First-principles data

Calculations on an In atom (bonded to 5 O at 2.06 to 2.22 Å) in amorphous InGaZnO_x (In/Ga/Zn molar ratio 4/1/1) (defect-free, quenched sample 3) with LAK on r2SCAN geometries (remark: such values missed their lab check, which had only other elements; a learned potential made the glass) yield a C_Q(¹¹⁵In) of -156 MHz.

Calculations on a Zn atom (bonded to 3 O; 3.99 Å from the defect) at interstitial H (charge +1; as a hydroxyl; nearest metals Zn at 2.4 Å, Ga at 2.5 Å, In at 2.7 Å, Zn at 2.8 Å and Ga at 3.1 Å) in amorphous InGaZnO_x (In/Ga/Zn molar ratio 2/1/1) with DFT (r2SCAN) (remark: such values missed their lab check; a learned potential made the glass) yield a nuclear quadrupole coupling constant C_Q of ⁶⁷Zn of 52.9 MHz and a quadrupolar asymmetry of 0.49.

Calculations on Ti(CH$_{3}$C(CH$_{2}$)CH$_{3}$)Br$_{3}$* → TiBr$_{3}$* + CH$_{3}$C(CH$_{2}$)CH$_{3}$* on the Al-terminated γ-TiAl(110) surface with rev-vdW-DF2 (remark: this method puts whole depositions too far uphill) yield a reaction energy relative to isolated adsorbed species, without coadsorbate interactions of -0.09 eV.

With r2SCAN with semicore states, we obtain for an O atom (bonded to 1 In and 2 Ga at 1.84 to 2.09 Å) in a-InGaZnO$_{4}$ obtained at a quenching rate of 3 K ps⁻¹ (defect-free, quenched sample 7) (remark: such values missed their lab check; a learned potential made the glass) a C_Q(¹⁷O) of 5.88 MHz.

Calculations on a C atom (in C4F6; bonded to 2 F and C, and to C of the surface) of reacted hexafluorobutadiene (turned into C5H3F6 (with CH3 from the slab, on Si)) on (101) surface of α-cristobalite SiO$_{2}$ with Si-CH$_{3}$ groups at a coverage of 4.9 nm⁻² (coverage 0.61 per nm²) with HSE06 ΔSCF on r2SCAN+rVV10 geometries (remark: its lab check passed, but had no case like this; other products may be lower) yield a C 1s BE (vs. E$_{vac}$ of the adsorbate-free surface, one-point calibration to experiment) of 294.96 eV.

Calculations on a Sn$_\text{P}$ center in ordered InAs$_{0.25}$P$_{0.75}$ (space group #215) (an ordered alloy) with hybrid DFT (HSE06) (remark: not checked against measurements) yield a most positive stable charge of 1 e and a lowest stable defect charge state of -1 e.

With PBEsol on r2SCAN+rVV10 geometries, we obtain for a free-standing ($\bar{1}$01) slab of monoclinic (P21/c) HfO$_{2}$ with 8 cation layers (bare) (remark: not checked against measurements) a surface energy σ (mean of both faces) of 1.5 J/m2, an E$_{rel}$ (reference: bulk monoclinic P21/c) of 404.7 meV per cation and an absolute value of the vacuum-level discontinuity across the film of 0.01 eV.

Calculations on an In atom (bonded to 5 O; 2.92 Å from the defect) at an O vacancy holding two H (charge +2; as one H on metal and a hydroxyl; the missing O was bonded to 1 In and 3 Zn; nearest metals In at 2.0 Å, Zn at 2.1 Å, Zn at 2.3 Å, Zn at 2.8 Å and Zn at 3.1 Å) in amorphous InGaZnO_x (In/Ga/Zn molar ratio 3/1/1) with DFT (r2SCAN) (remark: such values missed their lab check, which had only other elements; a learned potential made the glass) yield a C_Q(¹¹⁵In) of 233 MHz and a quadrupolar asymmetry of 0.37.

With rev-vdW-DF2//r2SCAN+rVV10, we obtain for the ligand transfer O* + SO2Cl2 → O-SO2Cl* + Cl*, which hands Cl to a top Zn atom (originally bonded to 3 O) on unmodified (10$\bar{1}$0) surface of B4-type (wurtzite) ZnO (1.34 nm² cell) (remark: not checked against measurements) an activation energy from the adsorbed state of 0.37 eV, a transition-state energy relative to the separated reactants of -0.21 eV, a reverse activation energy of 2.42 eV and an E$_{a}$,overall (largest rise from any state to a later one) of 0.37 eV.

Calculations on the reaction [C2H5O]* + MoO2Cl2 → Cl* + [C2H5O]MoO2Cl at a full inhibitor layer of ethanol (bound by EtOH → C2H5O* + ½ H2; 4.7 per nm²) on clean Cu(111) (1.48 nm² cell) with rev-vdW-DF2//r2SCAN+rVV10 (remark: not checked against measurements) yield an energy change of reaction from isolated reactants to adsorbed products of -1.03 eV and an overall reaction energy, separated reactants to separated products of -0.68 eV.

With HISS, we obtain for an extra hydrogen atom in an interstitial position near the boundary between HfO$_{2}$/SiO$_{2}$ and the (001) face of Si$_{0.75}$Ge$_{0.25}$ strained to match silicon (0.4 Å into the Si0.75Ge0.25 from interface 4, the lower (001) face of Si0.75Ge0.25 against SiO2, bonded to 2 Si at charge +1, bonded to 1 Si at charge -1) (remark: one site in one model; a metastable level in HSE06; the same calculation in HSE06 missed its lab check) an E(+1/0) − E$_{V}$, with E$_{V}$ of Si$_{0.75}$Ge$_{0.25}$ of 0.91 eV and an E(0/-1) − E$_{V}$, with E$_{V}$ of Si$_{0.75}$Ge$_{0.25}$ of 0.40 eV.

With RPBE//r2SCAN+rVV10, we obtain for the reaction aniline → NHPh* + H* (by N-H scission) on clean W(110) (1.13 nm² cell) (remark: not checked against measurements) a reaction energy with the products still adsorbed and the surface annealed, referenced to the separated reactants of -1.57 eV.

With RPBE + defect scattering theory, we obtain for a N$_\text{i}$ center in Nb$_{3}$Al (space group #223) (remark: not checked against measurements; the lattice has imaginary phonons in one or more functionals; may not be converged with the cell's size; may depend on the cell's size) a residual resistivity per atomic percent in the dilute limit of 53.8 μΩ cm per at.%.

Calculations on θ-CuAl$_{2}$ symmetric tilt grain boundary (112)[1$\bar{1}$0] with substitutional P on Cu sites (1.21 solute atoms per nm²) with DFT (r2SCAN) (remark: may include another fault beside the boundary; a lower structure may exist) yield a smallest distance between an phosphorus atom and any aluminum atom of 2.37 Å, a smallest distance between an phosphorus atom and any copper atom of 2.40 Å, a net atomic charge of the P solute from Bader analysis of -2.22 e and a GB expansion along the plane normal, referenced to the clean GB of 0.07 Å.

With DFT (PBEsol), we obtain for polar orthorhombic (Pca2_1) HfO$_{2}$, Y on 6.25% of cation sites, Si on 3.12% of cation sites, compensating O vacancies on 1.56% of O sites (stress-free, one quasi-random Hf29Y2SiO63 cell, uniform polarization reversal through the tetragonal structure) (remark: not checked against measurements) a ferroelectric switching barrier of 55.3 meV per formula unit, an energy offset of the reversed-polarization state from the starting state, without dopant migration of 34.3 meV per formula unit and a switched charge density along c divided by two (P$_{s}$) of 46.2 μC cm⁻².

With DFT (r2SCAN), we obtain for a Ga atom (bonded to 4 O; 2.49 Å from the defect) at interstitial H (charge -1; as a hydroxyl; nearest metals Ga at 2.5 Å, Ga at 2.5 Å, Zn at 2.5 Å, Zn at 2.6 Å and Zn at 2.8 Å) in a-GaZnO (Ga:Zn = 1:1) (remark: such values missed their lab check; a learned potential made the glass; metals trap two of the electrons, and in HSE06 such forms are almost never as stable as charge +1) a ⁷¹Ga quadrupole coupling C_Q (eQV_zz/h) of 18.5 MHz and a quadrupolar asymmetry of 0.46.

Calculations on the reaction CH3NCH* → CH3NC* + H* on Al/Rh-terminated RhAl(110) with optB88-vdW//rev-vdW-DF2 (remark: the same calculation in rev-vdW-DF2 missed its lab check; a much lower path may exist) yield an E$_{TS}$ − E$_{IS}$, with the adsorbed reactant as initial state of 1.13 eV.

With RPBE//rev-vdW-DF2, we obtain for the reaction cyclo[C(CHCH)CCHCHCHCH]* + O* → cyclo[C(CCH)CCHCHCHCH]* + OH* on Ru(10-15) (remark: not checked against measurements) a reaction energy relative to isolated adsorbed species, without coadsorbate interactions of -0.07 eV.

With rev-vdW-DF2, we obtain for Ti$_{2}$P (space group #189) (remark: not checked against measurements) a ΔG$_{f}$ at T = 200 °C (harmonic, reference states: solid Ti, black P) of -1.080 eV per atom, a ΔG$_{f}$ at T = 300 °C (harmonic, reference states: solid Ti, black P) of -1.075 eV per atom and a ΔG$_{f}$ at T = 400 °C (harmonic, reference states: solid Ti, black P) of -1.070 eV per atom.

With optB88-vdW//rev-vdW-DF2, we obtain for the reaction 3/2 MoSi2(s) + MoOCl4(g) → 1/2 Mo5Si3(s) + 1/2 SiO2(s) + SiCl4(g) (remark: this method missed its lab check, putting depositions too far uphill) an electronic reaction energy ΔE$_{r}$ of -3.70 eV, a Δ$_{r}$G at 200 °C, p$_{i}$ = 1 bar for every gas of -3.55 eV, a Δ$_{r}$G at 300 °C, p$_{i}$ = 1 bar for every gas of -3.52 eV and a Δ$_{r}$G at 400 °C, p$_{i}$ = 1 bar for every gas of -3.50 eV.

Calculations on CO$_{2}$/t-MoSi$_{2}$(112) (Si-terminated) with r2SCAN+rVV10//rev-vdW-DF2 (remark: the same calculation in rev-vdW-DF2 missed its lab check on binding energies) yield a harmonic Gibbs free energy of adsorption at 10 Pa and 200 °C of 0.28 eV, a harmonic Gibbs free energy of adsorption at 10 Pa and 300 °C of 0.54 eV and a harmonic Gibbs free energy of adsorption at 10 Pa and 400 °C of 0.79 eV.

With PBE0-D3(BJ)//ωB97X-D3(BJ), we obtain for the gas-phase dissociative electron attachment e⁻ + iPrNH2 → (CH3)2CNH2⁻ + H (parent molecule: isopropylamine) (remark: not checked against measurements) a thermochemical threshold at 0 K of 4.03 eV.

Calculations on a Si dangling bond (backed by two Si and one Ge) near the interface of SiO2 on Si0.5Ge0.5(001) strained to Si (0.8 Å into the Si0.5Ge0.5 from interface 2, total charge 0, reaction: Si• + H2O → Si-OH + H) with DFT (r2SCAN) (remark: one path at one site in one model; the released atom ends up bonded, not free; not checked against measurements) yield a relative energy of the initial state (zero: separated neutral dangling bond and H$_{2}$O gas molecule) of 0.08 eV, a TS energy referenced to the separated reactants, neutral dangling bond and gas-phase H$_{2}$O of 1.12 eV and a ΔE$_{FS}$ vs. DB⁰ + H$_{2}$O(g) of -0.53 eV.

With HSE06 (relaxed in HSE06) + transition-state theory with r2SCAN prefactors, we obtain for interstitial H in amorphous In-Ga-O with an In/Ga atomic ratio of 2/1 (mean over sites) (remark: a learned potential made the glass; not checked against measurements; in r2SCAN it would probably ionise first at some sites) a log10 of the jump rate in Hz at 100 °C, lowest-barrier H hop between metal neighbours, charge state -1 of 2.6, a log10 of the jump rate in Hz at 250 °C, lowest-barrier H hop between metal neighbours, charge state -1 of 5.7 and a log10 of the jump rate in Hz at 400 °C, lowest-barrier H hop between metal neighbours, charge state -1 of 7.2.